DFT results

Crystal  Symmetry  System  Method  Result
HgCo₂S₂(001)  I4/mmm, no. 139  spin-restricted  PBE  surface energy σ 0.02 J/m^2
CeP  Fm3̄m, no. 225  -  r²SCAN+rVV10  enthalpy of formation -1.74 eV per atom
DyAcSi(101)  Pnma, no. 62  -  r2SCAN  surface energy σ 0.84 J/m^2
BaSnS₃  Pnma, no. 62  -  r²SCAN+rVV10  magnetic moment 0.00 Bohr magnetons per atom
CaLu₃O₂N₂  P4/mmm, no. 123  -  PBE  crystal density 9.67 g/cc; atomization energy per atom 6.18 eV per atom; density of states at the Fermi level 0.15 per eV per atom
Cs2CuHSe2  C2/m  -  HSE06  calculated energy gap 2.61 eV
HfPtGe  Pnma, no. 62  H in an interstitial position  r2SCAN  Eb of one added H atom -0.61 eV; change in cell volume induced by one extra hydrogen atom 2.8 Å^3; Δμ_tot of the cell upon incorporation of a single H atom 0.00 μ_B
InIrV₂O₈  C2/m, no. 12  -  r2SCAN  magnetic moment 0.00 Bohr magnetons per atom
perovskite SrFeO₃  -  -  r²SCAN+U  cell volume per atom 11.4 Å³/atom
NbRu (B2) at Ru richness 0  -  -  VASP (PBEsol)  avg. surface energy 2.10 J/m^2; work-function variation 393 meV; average surface stress f 3.52 N/m
Ag₅Au₃Sn₄O₁₂  P6̄2m, no. 189  wavelength: 633, thickness: 10  r2SCAN  absolute reflectance anisotropy between polarizations at 633 nm 4 points
Mg₄AsCl₅  C2/m, no. 12  -  HSE06  calculated Eg^dir 2.28 eV
Sm₅Pd₂Sb  I4/mcm, no. 140  -  r2SCAN  crystal density 8.36 g/cc; formation energy ΔEcp relative to the most competing phases 22 meV/atom; density of states at the Fermi level 0.85 per eV per atom
GaSe:Cd (N_Cd = 10^19 cm⁻³, T_growth = 650 °C, anion share = 1)  -  -  VASP (PBEsol with hybrid band edges)  log10 p (cm^-3) 16.17; base-10 logarithm of the compensating charge per cubic centimeter 18.66; solid solubility as log10(atoms/cm³) 16.83; solute supersaturation Δμ 0.564 eV
three-coordinated O vacancy next to the La dopant in the polar phase of HfO₂ (Δμ(O) = −3 eV)  -  -  Ours   (r²SCAN, Freysoldt)  trap depth of the first electron 1.78 eV; lattice relaxation energy for the first electron 0.984 eV; Eb 1.89 eV
Sr₂TiSiO₆  Fm3̄m, no. 225  -  r²SCAN+rVV10  crystal density 5.39 g/cc; formation energy ΔEcp relative to the most competing phases 58 meV/atom; atomization energy per atom 6.43 eV per atom